DFT results

| Compound | Symmetry | System | Theory | Remark | Result |
|---|---|---|---|---|---|
| Mn2Rh3Sb | P-3m1 | (11-20) slab, 8.7 Å thick film | HSEsol | - | work function 4.72 eV |
| In4PAsSb2 | P3m1 | (11-20) slab, 11.0 Å thick film | HSE06 | doubtful: it includes the strain energy of another functional's geometry | surface energy 0.35 J/m2 |
| K2NiO2 | - | (110) slab, about 11 Å thick, with iron in place of the outermost nickel | PBEsol | doubtful: differences from other cells or methods may come from unequal k-meshes, smearings or other settings | largest spin moment on one atom 2.888 μB |
| Y6In2O | Fm-3m | neutral Y vacancy, 36-atom cell, from the pure elements | PBEsol | doubtful | formation energy 1.52 eV |
| HgSbTeI | Cm | (010) slab, 4.2 Å thick film | LDA | doubtful: it includes the strain energy of another functional's geometry | surface energy 0.29 J/m2 |
| kaolinite (H4Al2Si2O9) | - | atomically thin sheet, 2-layer stack | r2SCAN+D3(BJ) | doubtful | electron affinity 6.10 eV |
| Ba2PdGe | R3m | (11-20) slab, 4.5 Å thick film | PBEsol | - | surface energy 0.60 J/m2 |
| sodium aluminum tetrafluoride | Cmcm | (110) slab, 3.5 Å thick film | r²SCAN | - | ionization energy 8.69 eV |
| AgTaS3 | Cmcm | Mg atom occupying an Ag lattice site (Mg_Ag), sublattice concentration 1/6 | optB88-vdW | doubtful: it includes the strain energy of another functional's geometry | substitution energy -1.60 eV |
| CaPt2In | P63/mmc | (10-10) surface, 3.9 Å film | HSE06 | - | work function 3.45 eV |
| SrGeN2 | P21/c | (001) slab, 7.9 Å thick film | PBEsol | - | ionization energy 3.38 eV |
| Zr2CrTiMn2 | Cmcm | - | r²SCAN | doubtful: it includes the strain energy of another functional's geometry | energy of mixing from Zr2CrMn3 and Zr2CrTi3 in the P63/mmc structure 60.27 meV/atom |
| BaCaPb | Pnma | - | r²SCAN | - | volume 38.9 Å³/atom |
| TaRuRhGe | I-4m2 | (100) slab, 6.0 Å thick film | PBEsol | - | surface energy 2.58 J/m2 |
| PbP2O6 | P21/c | neutral P-site vacancy (V_P) (site 1 of 4), 72-atom supercell, referenced to the pure elements | PBEsol | - | formation energy 10.08 eV |
| VCl2I | Amm2 | neutral interstitial I (I_i), 32-atom supercell, referenced to the pure elements | SevenNet-0 (machine-learned potential) | doubtful: it includes the strain energy of another functional's geometry | formation energy 0.96 eV |